DFT results

According to HSE, triclinic AuTa2F12 [P-1, #2] has a calculated Eg (direct) of 3.76 eV and a bandgap calculated with spin–orbit coupling (SOC) of 3.04 eV.
At the r²SCAN level, orthorhombic La3Zn3Ga2 [Cmcm, #63] shows a small-sphere absorption in water over the 400–700 nm range of 15 μm²/μm³ and a small-sphere absorption in water over the 700–1350 nm range of 4.7 μm²/μm³.
According to r²SCAN, orthorhombic ZnZrTe2 [Amm2, #38] has a per-atom electron population of the occupied Te(5p) states of 4.6 and a centre of gravity of the occupied Te 5p states with respect to the Fermi energy of -3.68 eV.
According to r²SCAN, rhombohedral BaScF6 [R-3m, #166] has an E_form of -3.62 eV per atom.
According to r²SCAN, Mg3Zn2Sn [P4/mmm] has a D(EF) of 0.35 per eV per atom.
According to r2SCAN+rVV10, monoclinic CsTm5Te8 [C2/m, #12] (remark: 4f levels left out) has an E above hull of 1 meV atom⁻¹, a mass density of 6.76 g/cc and a SOC-corrected formation energy of -1.631 eV per atom.
According to r²SCAN, tetragonal ScCu2Zn9 [I41/amd, #141] has a per-atom electron population of the occupied Sc(3d) states of 2.3, a centre of gravity of the occupied Sc 3d states with respect to the Fermi energy of -1.48 eV, a per-atom electron population of the occupied Cu(3d) states of 9.8, a centre of gravity of the occupied Cu 3d states with respect to the Fermi energy of -3.42 eV, a per-atom electron population of the occupied Zn(3d) states of 10 and a centre of gravity of the occupied Zn 3d states with respect to the Fermi energy of -7.65 eV.
At the r2SCAN+U level, cubic Mg6VO8 [Fm-3m, #225] shows a pressure derivative of the band gap of -5.0 meV/GPa, a calculated band gap volume deformation potential of 0.74 eV, a calculated V(∂Eg^dir/∂V) of 0.74 eV, a fractional change in magnetic moment per fractional change in volume of 0.12 and an incompressibility K of 150 GPa.
At the r²SCAN level, trigonal CeAlSi2 [P-3m1, #164] shows a D(EF) of 0.38 per eV per atom.
At the r2SCAN+rVV10 level, tetragonal Ba2Ag4GeSb3 [P-4m2, #115] shows an imaginary part of the interband dielectric function at 0.5 eV of 64, an imaginary part of the interband dielectric function at 0.75 eV of 24, an imaginary part of the interband dielectric function at 1 eV of 20, an imaginary part of the interband dielectric function at 1.25 eV of 13, an imaginary part of the interband dielectric function at 1.5 eV of 7.7 and an imaginary part of the interband dielectric function at 2 eV of 8.9.
According to r2SCAN+rVV10, trigonal NaBaTbBr6 [P-31c, #163] (remark: 4f levels left out) has a calculated Eg (direct) of 4.94 eV.
According to r²SCAN, YScNiRh [F-43m] has an average QTAIM atomic volume of Y of 14.3 Å3, an average QTAIM atomic volume of Sc of 11.2 Å3, an average QTAIM atomic volume of Ni of 20.2 Å3 and an average QTAIM atomic volume of Rh of 25.9 Å3.